First-principles data

Formula, Symmetry, Case, Method, Electronic DOS in a window of about ±0.4 eV centered on the Fermi energy [states/eV per atom]
Nb7Pt intermetallic, No. 166, "neutral niobium monovacancy (site 3 of 3), 32-atom cell", HSE, 0.701